| Formula | Symmetry | Method | Cell volume per atom [Å3/atom] |
|---|---|---|---|
| V<sub>3</sub>Mo<sub>2</sub>Al | P4/mmm, no. 123 | r²SCAN | 14.3 |
| Co<sub>2</sub>PtNi<sub>4</sub> | Imm2, no. 44 | GGA-PBEsol | 11.2 |